First-principles data

TiNbVSn (space group F-43m), (110) surface, 4.5 Å film by r²SCAN (remark: doubtful) => electron work function 4.29 eV
rhombohedral Ba$_{2}$RhNi$_{2}$ (space group R$\bar{3}$m), (11$\bar{2}$0) slab, 4.2 Å thin film by HSE => electron work function 2.62 eV
tetragonal Mg$_{2}$Ru$_{2}$Sn (space group P4/mbm), (100) slab, 13.2 Å thin film by r²SCAN => electron work function 3.91 eV
tetragonal SrPd$_{4}$Si$_{2}$ (space group P4$_{2}$/mnm), (001) slab, 9.4 Å thin film by r²SCAN => electron work function 3.66 eV
orthorhombic NaCdAs (space group Pnma), (001) slab, 16.0 Å thin film by GGA-PBEsol => electron work function 3.30 eV
tetragonal Y$_{2}$ScAg (space group P4/mmm), (110) slab, 9.9 Å thin film by EV93 => electron work function 2.57 eV
HfTiMnRh, (110) film, thickness ≈ 9 Å, Cu substituted for the outermost Mn by r²SCAN (remark: doubtful: a missing or small moment may come from starting with too little spin, or none) => electron work function 4.06 eV
orthorhombic CaNiIn$_{4}$ (space group Cmcm), (110) slab, 8.5 Å thin film by HSE => electron work function 3.65 eV
SrLa2 (space group I4/mmm), (110) surface, 7.9 Å film by GGA-PBEsol => electron work function 2.77 eV
SrNiGe2 (space group Cmcm), (001) surface, 6.3 Å film by GGA-PBEsol => electron work function 3.70 eV
RhAg3Zn4 (space group P4/mmm), (110) surface, 4.3 Å film by HSE => electron work function 4.29 eV
tetragonal TiNbC$_{2}$ (space group P4/mmm), (110) slab, 6.6 Å thin film by r²SCAN => electron work function 3.65 eV
NdP (space group Fm-3m), (001) surface, 5.8 Å film by PBEsol+D3 (remark: doubtful: the run may have ended in a false, metastable or unconverged electronic or spin state) => electron work function 3.96 eV
tetragonal CoPdNi$_{2}$ (space group I$\bar{4}$m2), (100) slab, 3.6 Å thin film by HSE (remark: doubtful) => electron work function 4.42 eV
Pb2CGe (space group R3m), (11-20) surface, 6.1 Å film by r2SCAN+D3(BJ) => electron work function 3.25 eV
TiAl (space group Pmma), (010) surface, 17.4 Å film by r²SCAN => electron work function 4.02 eV
WRh$_{2}$Cu, (100) film, ~8 Å slab cut parallel to the {110} planes of the tetragonal parent structure by HSE => electron work function 4.79 eV
YNiGe2 (space group Cmcm), (100) surface, 10.1 Å film by HSE03 => electron work function 4.13 eV
tetragonal La$_{2}$NiGa$_{10}$ (space group I4/mmm), (101) slab, 8.5 Å thin film by r²SCAN => electron work function 4.16 eV
V8Au (space group I4/mmm), (101) surface, 11.6 Å film by vdW-DF-C09 => electron work function 3.39 eV
hexagonal TaWCN (space group P$\bar{6}$m2), (11$\bar{2}$0) slab, 7.3 Å thin film by optB88-vdW => electron work function 4.83 eV
monoclinic Nb$_{3}$Rh$_{7}$ (space group C2/m), (100) slab, 6.9 Å thin film by OFR2 => electron work function 3.91 eV
cubic PdAsS (space group P2$_{1}$3), (001) slab, 8.9 Å thin film by v2-sregTM => electron work function 5.16 eV
Ag$_{3}$Cu, (0001) film, thickness ≈ 9 Å, Au substituted for the outermost Ag by HSE => electron work function 4.82 eV
Co2Cu5 (space group Immm), (100) surface, 4.9 Å film by r²SCAN => electron work function 4.38 eV
Ce$_{2}$S$_{3}$, (001) film, thickness ≈ 8 Å, Te substituted for the outermost S by GGA-PBEsol => electron work function 4.02 eV
rhombohedral MgSc$_{4}$PtCu$_{2}$ (space group R$\bar{3}$m), (10$\bar{1}$0) slab, 6.7 Å thin film by WC => electron work function 2.70 eV
cubic Pd$_{2}$AgSb (space group Fm$\bar{3}$m), (110) slab, 9.1 Å thin film by r2SCAN+SOC => electron work function 4.58 eV
Hf4PdCu (space group P4/mmm), (110) surface, 9.0 Å film by HSE => electron work function 3.74 eV
tetragonal HfVAu$_{4}$ (space group P4/mmm), (110) slab, 4.9 Å thin film by r²SCAN (remark: doubtful) => electron work function 4.49 eV
monoclinic BaCaZn (space group C2/m), (010) slab, 8.8 Å thin film by r²SCAN => electron work function 2.47 eV
orthorhombic ZrCoGe (space group Pnma), (001) slab, 3.6 Å thin film by HSE => electron work function 3.55 eV